| crystal | case | method | result |
|---|---|---|---|
| gaseous GaH2Ph | name: dihydrido(phenyl)gallium | ωB97M-V without VV10//ωB97X-D3(BJ) | dipole moment 0.93 D |
| gaseous AlCl(OtBu) | name: (tert-butoxo)chloroaluminium | ωB97M-V without VV10//ωB97X-D3(BJ) | dipole moment 1.28 D |
| gaseous GaH3(NH3) | name: amminetrihydridogallium | ωB97M-V without VV10//ωB97X-D3(BJ) | dipole moment 4.92 D |
| gaseous SnCl2(OMe2) | name: dichloro(dimethyl ether)tin | ωB97M-V without VV10//ωB97X-D3(BJ) | dipole moment 4.99 D |
| an isolated pair of neutral Ne and Sn atoms | lowest electronic state found, positive if the Sn end is positive | scalar-relativistic r²SCAN | dipole moment (1.1 Å apart) -3.98 D; dipole moment (1.2 Å apart) -3.79 D; dipole moment (1.3 Å apart) -3.63 D; dipole moment (1.4 Å apart) -3.44 D; dipole moment (1.5 Å apart) -3.21 D; dipole moment (1.6 Å apart) -2.94 D |
| gaseous Cd2(S2CNEt2)4 | from the crystal with space group P21/c, 2 formula units per primitive cell | rev-vdW-DF2 | dipole moment 0.00 D; lowest harmonic wavenumber 4 cm-1; mean Cd-S bond length 2.654 Å |
| gaseous TaH(OMe)4 | - | PBE0-D3(BJ) | dipole moment 1.57 D; HOMO energy -7.36 eV; theoretical HOMO-LUMO gap 7.04 eV; zero-point energy 459.1 kJ/mol; standard entropy at 298 K 518 J/(mol K); harmonic wavenumber of the strongest infrared band 1193 cm-1 |
| gaseous W(CO)4 | - | PBE0-D3(BJ) | dipole moment 4.75 D; HOMO energy -6.69 eV; theoretical HOMO-LUMO gap 3.47 eV; zero-point energy 88.3 kJ/mol; standard entropy at 298 K 403 J/(mol K); harmonic wavenumber of the strongest infrared band 2053 cm-1 |